{"formula": "Na4AlGaF10", "sg": "C2/m", "xc": "AK13", "mean electron effective mass [m_e]": 1.52}
{"formula": "monoclinic PdNiGe2", "sg": "P2_1/m", "xc": "PBEsol", "density of states within about 0.2 eV of the Fermi level [states/eV per atom]": 0.332}
{"formula": "tetragonal Mn3RuIn4Sn4", "sg": "P4", "xc": "BEEF-vdW", "net magnetic moment [μB/atom]": 0.66}
{"formula": "tetragonal La8GeSe7", "sg": "I4/mmm", "case": "P atom occupying a Se lattice site (P(Se)) (site 2 of 2), 1 in every 14 substituted", "xc": "r²SCAN+rVV10", "density of states within about 0.4 eV of the Fermi level [states/eV per atom]": 0.494}